Calculated properties

crystal  space group  system  expt.  method  remark  result
Ti2GeO6  C222  -  -  DFT-PBEsol  -  density 2.594 g/cc; mean nearest-neighbour distance 1.770 Å; unit-cell edge length a 5.659 Å; unit-cell parameter b 9.686 Å; c-axis length 6.174 Å; mean Ti–neighbor distance (4 nearest neighbors) 1.804 Å
lithium tantalum niobium oxide (Li₂TaNbO₆)  C2  -  -  revPBE  doubtful: it includes the strain energy of another functional's geometry  formation energy per atom -2.48 eV per atom
Co2CrSi  Fm-3m  Ga substituting for Si, 1 in 8  -  DFT-r2SCAN  -  average DOS within approximately ±0.4 eV of the Fermi level 0.456 states/eV per atom; total spin magnetic moment of the cell 31 μB; maximum local spin moment 2.044 μB
delafossite copper(I) aluminate  R3̄m  cadmium incorporated on the aluminum sublattice, 1/7 substitution  -  DFT-r2SCAN  -  unit-cell edge length a 2.926 Å; c-axis length 16.96 Å; average distance from the dopant site to its 6 nearest neighbors 2.214 Å; lattice volume change on a per-atom basis 5.839 %
MgZn₃Sn₂Ge₂N₈  P1  -  -  PET-OMat-S (machine-learned potential)  -  formation energy per atom -0.21 eV per atom
(112̄0) Zn₂SSe surface  P3m1  5.8 Å thick film  -  HSE06@PBE  -  calculated direct band gap 3.607 eV
Cu3Se2  P-421m  (100) surface, 12.8 Å film  -  optB88-vdW  -  average DOS within approximately ±0.2 eV of the Fermi level 0.716 states/eV per atom
intermetallic LiHg₃  P6₃/mmc  -  a = 6.24, c = 4.79 Å (Ni3Sn type)  DFT (LDA)  -  unit-cell edge length a 6.177 Å; c-axis length 4.664 Å; density 13.12 g/cc; mean nearest-neighbour distance 2.906 Å; minimum distance between any two atoms 2.906 Å